First-principles data

MGGAC gives Li3BiO4 (I-43m) an onset of strong absorption (10 per μm) of 2.921 eV, a reflectance at 589 nm of 13.19 %, a refractive index at 589 nm of 2.140, an extinction coefficient at 589 nm of 0.000, a refractive index at 193 nm of 2.011 and an extinction coefficient at 193 nm of 0.221.
PBEsol predicts that CaPb4S5 (I4/m, no. 87) has an onset of strong absorption (10 per μm) of 1.748 eV, a reflectance at 589 nm of 42.96 %, a refractive index at 589 nm of 4.616, an extinction coefficient at 589 nm of 0.912, a refractive index at 193 nm of 1.035 and an extinction coefficient at 193 nm of 2.205.
CAM-B3LYP predicts that K2PbSnGeSe4 (Cm, no. 8) has an onset of strong absorption (10 per μm) of 4.222 eV, a reflectance at 589 nm of 18.30 %, a refractive index at 589 nm of 2.495, an extinction coefficient at 589 nm of 0.000, a refractive index at 193 nm of 2.990 and an extinction coefficient at 193 nm of 1.397.
DD-r2SCANH gives Sr2AgO2Cl (R-3m) an onset of strong absorption (10 per μm) of 5.488 eV, a reflectance at 589 nm of 8.251 %, a refractive index at 589 nm of 1.806, an extinction coefficient at 589 nm of 0.000, a refractive index at 193 nm of 1.408 and an extinction coefficient at 193 nm of 0.733.
SCAN0 gives PbCdSe2 (Pmc21, no. 26) an onset of strong absorption (10 per μm) of 3.522 eV, a reflectance at 589 nm of 20.08 %, a refractive index at 589 nm of 2.624, an extinction coefficient at 589 nm of 0.000, a refractive index at 193 nm of 1.737 and an extinction coefficient at 193 nm of 1.997.
r2SCAN gives beta-GeTe an onset of strong absorption (10 per μm) of 0.521 eV, a reflectance at 589 nm of 77.84 %, a refractive index at 589 nm of 3.108, an extinction coefficient at 589 nm of 6.263, a refractive index at 193 nm of 1.870 and an extinction coefficient at 193 nm of 1.430. Measurements on GeTe (R3m) find a refractive index of 6.
HSE06 predicts that Na2TeF6 (P-31c, no. 163) has an onset of strong absorption (10 per μm) of 5.182 eV, a reflectance at 589 nm of 5.035 %, a refractive index at 589 nm of 1.579, an extinction coefficient at 589 nm of 0.000, a refractive index at 193 nm of 2.037 and an extinction coefficient at 193 nm of 1.303.
r2SCAN predicts that SnNb2O6 (C2/c, no. 15) has an onset of strong absorption (10 per μm) of 2.518 eV, a reflectance at 589 nm of 24.61 %, a refractive index at 589 nm of 2.961, a refractive index at 193 nm of 1.942 and an extinction coefficient at 193 nm of 1.615.
QSGW predicts that CdZrSi2O7 (C2, no. 5) has an onset of strong absorption (10 per μm) of 8.172 eV, a reflectance at 589 nm of 6.460 %, a refractive index at 589 nm of 1.682, an extinction coefficient at 589 nm of 0.000, a refractive index at 193 nm of 1.859 and an extinction coefficient at 193 nm of 0.000.
OFR2 predicts that ordered Cd0.5Zn0.5S (Amm2, no. 38) has an onset of strong absorption (10 per μm) of 2.575 eV, a reflectance at 589 nm of 28.02 %, a refractive index at 589 nm of 3.241, an extinction coefficient at 589 nm of 0.156, a refractive index at 193 nm of 2.195 and an extinction coefficient at 193 nm of 1.709.
HSE06 predicts that CaPbAl2O5 (Cm, no. 8) has an onset of strong absorption (10 per μm) of 3.806 eV, a reflectance at 589 nm of 14.18 %, a refractive index at 589 nm of 2.208, an extinction coefficient at 589 nm of 0.000, a refractive index at 193 nm of 2.396 and an extinction coefficient at 193 nm of 0.982.
HSEsol predicts that AgGaO2 (Pna21) (+5.4% shear strain between [001] and [010]) has an onset of strong absorption (10 per μm) of 3.518 eV, a reflectance at 589 nm of 14.00 %, a refractive index at 589 nm of 2.136, an extinction coefficient at 589 nm of 0.316, a refractive index at 193 nm of 1.995 and an extinction coefficient at 193 nm of 0.555.
HSE06 gives As4SnS8 (F-43m, no. 216) (at 4.5 GPa) an onset of strong absorption (10 per μm) of 2.204 eV, a reflectance at 589 nm of 38.43 %, a refractive index at 589 nm of 4.248, an extinction coefficient at 589 nm of 0.240, a refractive index at 193 nm of 1.503 and an extinction coefficient at 193 nm of 2.295.
PBEsol gives CoPS (P21/c) an onset of strong absorption (10 per μm) of 1.356 eV, a reflectance at 589 nm of 48.86 %, a refractive index at 589 nm of 5.012, an extinction coefficient at 589 nm of 1.749, a refractive index at 193 nm of 1.655 and an extinction coefficient at 193 nm of 2.151.
r2SCAN gives Ga2SSe2 (I41md, no. 109) (at 2 GPa) an onset of strong absorption (10 per μm) of 3.522 eV, a reflectance at 589 nm of 20.00 %, a refractive index at 589 nm of 2.618, an extinction coefficient at 589 nm of 0.000, a refractive index at 193 nm of 2.385 and an extinction coefficient at 193 nm of 2.161.
r2SCAN predicts that InGa4AlN6 (P3, no. 143) (-1.5% uniaxial strain along [0001], other dimensions held) has an onset of strong absorption (10 per μm) of 3.869 eV, a reflectance at 589 nm of 17.68 %, a refractive index at 589 nm of 2.451, an extinction coefficient at 589 nm of 0.001, a refractive index at 193 nm of 2.760 and an extinction coefficient at 193 nm of 1.052.